Simulation summary

gas-phase WO₂Cl₂ + Si₂H₆ ligand-exchange product complex before dissociation into WH(O)₂Cl and SiH₃SiH₂Cl, S = 0 by ωB97M-V//ωB97X-D3(BJ) (remark: not checked against measurements) → enthalpy at 298 K relative to the separated reactants 13.6 kJ/mol
T-phase (P4mm) KNbO₃ (001) layer between two grounded Al (001) contacts, 16 cation planes thick, ending in NbO2 below and KO above, fcc Al strained to fit the film, abrupt single-domain model, at the bottom electrode by r²SCAN+rVV10 (remark: this method missed its lab check; an electrode reconstructed; sensitive to the k-mesh; carriers spilled into the film in r2SCAN+rVV10, so barriers and fields reflect a pinned band edge, not the interface; includes any change in the interface's bonding) → change in the electron barrier on polarization switching (pointing away from the electrode minus toward it) 0.03 eV, change in the electron barrier on polarization switching (pointing away from the electrode minus toward it, scaled to a thick film) 0.04 eV, effective screening length 0.004 Å
rutile TiO₂ with 1 Mg_Ti and 1 V_O per 8-f.u. cell, most energetically favorable configuration examined, (110) film with 0% biaxial misfit strain, symmetry Cm, ideal rutile parent-cell axes a ≤ b, constant-strain monodomain response at 0 K by PBEsol (remark: the same calculation in r2SCAN+rVV10 missed its lab check; for one orientation of the dopants; the cell is polar, so this may be a frozen ferroelectric's response; r2SCAN+rVV10 missed a lab check of how strain shifts anatase's soft mode; undoped rutile TiO2 comes out much too soft) → polarization induced by 1 MV/cm (normal to the film, in the softer sense) 8.59 μC/cm², energy density stored at 1 MV/cm (normal to the film, in the softer sense) 4.69 J/cm³
gas-phase dissociation Al(C5Me5)Me2 → AlMe2 + C5Me5 by r²SCAN-D4//ωB97X-D3(BJ) (remark: not checked against measurements) → bond dissociation energy at 0 K 3.02 eV